First-principles data

Q: What does PBEsol give for tetragonal (P42/nmc) Hf0.5Zr0.5O2:Lu with Lu at a cation-site fraction of 6.25% and compensating V_O at an O-site fraction of 1.56% (clamped to the polar phase's (001) plane at -2% biaxial strain, in its own lowest orientation, one quasi-random Hf15Zr15Lu2O63 cell) (remark: the same calculation in r2SCAN+rVV10 missed its lab check)?
A: The mean static dielectric constant at fixed strain is 39.0, the out-of-plane static dielectric constant (constant strain, c axis in plane) is 49.9, the minimum principal static dielectric constant (clamped, constant strain) is 21.5, the middle principal static relative permittivity at fixed strain is 44.6 and the largest eigenvalue of the static dielectric tensor at fixed strain is 50.8.

Q: What does PBEsol give for perovskite-type CaZrO3 ((001) film at -2% biaxial strain, space group P21/m, pseudocubic axes a ≤ b, single domain at 0 K and fixed strain) (remark: not checked against measurements)?
A: The avg. static dielectric constant κ is 36.9, the out-of-plane ε(0) is 39.8, the εs along a is 24.3, the εb(0) is 46.6 and the c-axis static dielectric constant is 39.8.

Task: estimate the HSE06 result for m-ZrO2 (space group P21/c) with substitutional Y at 6.25% and Sc at 6.25% of cation sites plus charge-compensating vacancies at 3.12% of O sites (stress-free, one quasi-random Zr28Y2Sc2O62 cell).
Answer: mean static dielectric constant at fixed strain 18.7, minimum principal static dielectric constant (clamped, constant strain) 16.5, middle principal static relative permittivity at fixed strain 19.2 and largest eigenvalue of the static dielectric tensor at fixed strain 20.6

Q: What does r²SCAN+rVV10 give for tetragonal (P42/nmc) HfO2:Cd with Cd at a cation-site fraction of 9.38% and compensating V_O at an O-site fraction of 4.69% (stress-free, one quasi-random Hf29Cd3O61 cell) (remark: this method missed its lab check; the tetragonal cell is distorted, and is tetragonal only on average; linear only in small fields)?
A: The mean static dielectric constant at fixed strain is 30.9, the minimum principal static dielectric constant (clamped, constant strain) is 23.5, the middle principal static relative permittivity at fixed strain is 28.7 and the largest eigenvalue of the static dielectric tensor at fixed strain is 40.5.

Task: estimate the PBEsol result for P42/nmc Hf0.5Zr0.5O2 containing 6.25 cation% Gd, 6.25 cation% Sc and compensating vacancies on 3.12% of O sites (stress-free, one quasi-random Hf14Zr14Gd2Sc2O62 cell) (remark: the same calculation in r2SCAN+rVV10 missed its lab check; the tetragonal cell is distorted, and is tetragonal only on average).
Answer: mean static dielectric constant at fixed strain 36.1, minimum principal static dielectric constant (clamped, constant strain) 23.0, middle principal static relative permittivity at fixed strain 37.5 and largest eigenvalue of the static dielectric tensor at fixed strain 47.7

Task: estimate the HSE06 result for tetragonal P42/nmc ZrO2 co-doped with La on 12.5% of cation sites and F on 6.25% of anion sites (stress-free, one quasi-random Zr28La4O60F4 cell) (remark: the same calculation in r2SCAN+rVV10 missed its lab check; the tetragonal cell is distorted, and is tetragonal only on average).
Answer: mean static dielectric constant at fixed strain 38.2, minimum principal static dielectric constant (clamped, constant strain) 22.4, middle principal static relative permittivity at fixed strain 45.3 and largest eigenvalue of the static dielectric tensor at fixed strain 47.0

Q: What does PBEsol give for ZrO2 (tetragonal, P42/nmc) with [Al] = 12.5% of cation sites, compensating [V_O] = 3.12% of O sites and the dopants filling consecutive cation planes normal to the FE-phase b axis one by one (stress-free, Zr28Al4O62 cell) (remark: the same calculation in r2SCAN+rVV10 missed its lab check)?
A: The mean static dielectric constant at fixed strain is 38.5, the minimum principal static dielectric constant (clamped, constant strain) is 24.4, the middle principal static relative permittivity at fixed strain is 41.3 and the largest eigenvalue of the static dielectric tensor at fixed strain is 49.7.

Task: estimate the PBEsol result for monoclinic (P21/c) Hf0.5Zr0.5O2 with Si on 6.25% of the cation sites (clamped to the polar phase's (001) plane at +3% biaxial strain, in its own lowest orientation, one quasi-random Hf15Zr15Si2O64 cell) (remark: not checked against measurements).
Answer: mean static dielectric constant at fixed strain 19.1, clamped out-of-plane static permittivity, with the long and twofold axes both in the film plane 20.7, orientationally averaged ε∞ 4.99, minimum principal static dielectric constant (clamped, constant strain) 16.7, middle principal static relative permittivity at fixed strain 19.7 and largest eigenvalue of the static dielectric tensor at fixed strain 20.9

Task: estimate the LDA result for vacancy-compensated Cd-doped Pca2₁ Hf0.5Zr0.5O2, Cd on 3.12% of cation sites and vacancies on 1.56% of O sites (stress-free, one quasi-random Zr16Hf15CdO63 cell).
Answer: mean static dielectric constant at fixed strain 22.8, low-frequency dielectric constant along [100], the long axis, at constant strain 20.2, static relative permittivity εr along the b axis at constant strain 24.5 and static dielectric tensor component ε33 at fixed strain, with 3 along the polar axis c 23.8

Q: What does PBEsol give for P21/c HfO2 doped with 12.5% Si on cation sites, the dopants filling adjacent cation planes in turn perpendicular to the b axis of the polar phase (stress-free, Hf28Si4O64 cell)?
A: The mean static dielectric constant at fixed strain is 19.7, the minimum principal static dielectric constant (clamped, constant strain) is 16.0, the middle principal static relative permittivity at fixed strain is 18.1 and the largest eigenvalue of the static dielectric tensor at fixed strain is 25.2.

Task: estimate the LDA result for vacancy-compensated Ni-doped Pca2₁ ZrO2, Ni on 6.25% of cation sites and vacancies on 3.12% of O sites (stress-free, one quasi-random Zr30Ni2O62 cell) (remark: the gap is narrow, which makes responses unsure).
Answer: mean static dielectric constant at fixed strain 27.6, low-frequency dielectric constant along [100], the long axis, at constant strain 21.3, static relative permittivity εr along the b axis at constant strain 26.2 and static dielectric tensor component ε33 at fixed strain, with 3 along the polar axis c 35.3

Q: What does r²SCAN+rVV10 give for tetragonal (P42/nmc) ZrO2:Sm with Sm at a cation-site fraction of 12.5% and compensating V_O at an O-site fraction of 3.12% (stress-free, one quasi-random Zr28Sm4O62 cell) (remark: this method missed its lab check; the cell is held, and may deform if free)?
A: The mean static dielectric constant at fixed strain is 46.8, the minimum principal static dielectric constant (clamped, constant strain) is 29.2, the middle principal static relative permittivity at fixed strain is 35.4 and the largest eigenvalue of the static dielectric tensor at fixed strain is 75.8.

Q: What does PBEsol give for rutile TiO2 with 2 Al for Ti and 1 O vacancy in 16 formula units (lowest arrangement found, (101) film clamped to the lattice of RuO2, space group P1, the ideal rutile cell's axes, single domain at 0 K and fixed strain) (remark: the same calculation in r2SCAN+rVV10 missed its lab check; the rutile cell can't hold a distortion that may lower it; a very soft mode makes the permittivity uncertain normal to the film; functionals disagree over twofold along one direction; for one orientation of the dopants; the cell is polar, so this may be a frozen ferroelectric's response; undoped rutile TiO2 comes out much too soft)?
A: The avg. static dielectric constant κ is 323, the out-of-plane ε(0) is 630, the εs along a is 107, the εb(0) is 86.8 and the c-axis static dielectric constant is 770.

Task: estimate the r²SCAN+rVV10 result for Sn-substituted Pca2₁ ZrO2, 18.8% of cation sites (stress-free, one quasi-random Zr26Sn6O64 cell).
Answer: mean static dielectric constant at fixed strain 25.0, low-frequency dielectric constant along [100], the long axis, at constant strain 19.5, static relative permittivity εr along the b axis at constant strain 25.9 and static dielectric tensor component ε33 at fixed strain, with 3 along the polar axis c 29.5

Q: What does r2SCAN give for monoclinic HfO2, space group P21/c, anion-doped with nitrogen (3.12% of anion sites) and containing 1.56% compensating oxygen vacancies (clamped to the polar phase's (111) plane at -2% biaxial strain, in its own lowest orientation, Hf32O61N2 cell) (remark: not checked against measurements; the monoclinic phase is strongly distorted)?
A: The mean static dielectric constant at fixed strain is 20.5, the clamped out-of-plane static permittivity, long axis ≈55° and twofold axis ≈55° from the film normal, normal within its acute angle is 21.0, the orientationally averaged ε∞ is 4.63, the minimum principal static dielectric constant (clamped, constant strain) is 14.9, the middle principal static relative permittivity at fixed strain is 20.5 and the largest eigenvalue of the static dielectric tensor at fixed strain is 26.1.

Q: What does r2SCAN give for tetragonal (P42/nmc) HfO2 co-doped with 3.12 at.% Si and 3.12 at.% Sn (cation basis) (stress-free, one quasi-random Hf30SiSnO64 cell) (remark: the same calculation in r2SCAN+rVV10 missed its lab check; the tetragonal cell is distorted, and is tetragonal only on average)?
A: The mean static dielectric constant at fixed strain is 31.4, the minimum principal static dielectric constant (clamped, constant strain) is 18.1, the middle principal static relative permittivity at fixed strain is 34.2 and the largest eigenvalue of the static dielectric tensor at fixed strain is 41.8.